compound & symmetry & method & mean Bader atomic volume of yttrium [Å³] & mean Bader atomic volume of silicon [Å³] & mean Bader atomic volume of arsenic [Å³] & mean Bader atomic volume of tellurium [Å³] \\
\hline
Y6Si2AsTe3 & C2/m & r2SCAN+rVV10 & 16.4 & 35.3 & 34.5 & 40.3 \\